When InWN3 (R3m, #160) is calculated with DFT (r2SCAN) (remark: the magnetic order is undecided), the total magnetic moment per atom is 0.07 μB per atom.
When Na7AgPd4Te7Se (Cm, #8) is calculated with r2SCAN+rVV10, the average volume per atom is 25.5 Å³/atom.
When a Lu2TiTa2Ru10Sn5(001) slab (I4/mmm, #139) is calculated with DFT (r2SCAN), the specific surface energy is 2.06 J m-2.
When CaHg3As6O18Br2 (P1, #1) is calculated with DFT (r2SCAN), the total magnetic moment per atom is 0.00 μB per atom.
When YBiIn2O6 (R3) is calculated with r2SCAN+rVV10, the enthalpy of formation is -2.22 eV per atom.
When SrCuMn2O5 (P21/c) is calculated with r2SCAN+U, the theoretical density is 5.44 g/cm^3 and the ΔE vs. competing phases is 42 meV atom⁻¹.
We ran r2SCAN+rVV10 on Zn3NiS5 (P21, #4) and found that its average volume per atom is 18.2 Å³/atom.
We ran r2SCAN+U on BaMnCrO6 (P-1) (remark: the magnetic order is undecided) and found that its largest local moment is 2.70 μB, its μ_0M_s is 0.27 T and its energy change from FM to the most stable non-FM ordering is 0.0 meV per magnetic atom.
We ran DFT (r2SCAN) on LiFe4N4 (P-4, #81) and found that its enthalpy of formation is -0.15 eV per atom.
We ran r2SCAN+U+rVV10 on PrCu3ScTc3O12 (R-3, #148) (remark: 4f moments left out) and found that its largest local moment is 1.59 μB, its μ_0M_s is 0.32 T and its energy change from FM to the most stable non-FM ordering is -171 meV per magnetic atom.
We ran r2SCAN+U on LaCo2AlO5 (P3) and found that its average volume per atom is 11.4 Å³/atom.
We ran r2SCAN+rVV10 on NiSnTe3 (P-1, #2) and found that its calculated VBM–CBM gap is 0.00 eV.
When CaBiFeO4 (Pna21, #33) is calculated with r2SCAN+U, the largest local moment is 3.70 μB, the μ_0M_s is 0.00 T and the energy change from FM to the most stable non-FM ordering is -5 meV per magnetic atom.
When Cu5AuSnGe (Pmm2, #25) is calculated with DFT (r2SCAN), the total magnetic moment per atom is 0.00 μB per atom.
When MgFeAg2 (Pmma, #51) is calculated with DFT (r2SCAN) (remark: the magnetic order is undecided), the largest local moment is 3.04 μB, the μ_0M_s is 0.49 T, the magnitude of the spin polarisation P at the Fermi energy is 28 % and the energy change from FM to the most stable non-FM ordering is 0.0 meV per magnetic atom.
When Pm3Ag2 (P4/mmm, #123) is calculated with DFT (r2SCAN), the theoretical density is 7.89 g/cm^3, the ΔE vs. competing phases is 10 meV atom⁻¹ and the DOS(EF) is 0.88 per eV per atom.